First-principles data

[r2SCAN with semicore states] a-In-Ga-O (cation ratio In:Ga = 1:1), O atom (bonded to 1 In and 2 Ga at 1.86 to 2.16 Å), defect-free, quenched sample 1 (remark: such values missed their lab check; a learned potential made the glass; the sign means little, as η is near 1): NQCC C_Q for ¹⁷O = 3.70 MHz